| formula | symmetry | theory | ν_VRH | longitudinal wave velocity of the polycrystalline aggregate [km/s] | shear sound speed (polycrystalline) [km/s] | Debye characteristic temperature from elastic data [K] |
|---|---|---|---|---|---|---|
| orthorhombic Zr₂HfN | Immm, no. 71 | PBEsol | 0.334 | 4.978 | 2.487 | 319.2 |